Fe2Mg7O9 (C2/m, no. 12); r2SCAN+U; maximum on-site magnetic moment: 3.42 Bohr magnetons; net magnetization: 0.00 T; min(E_non-FM) − EFM: -48 meV per magnetic atom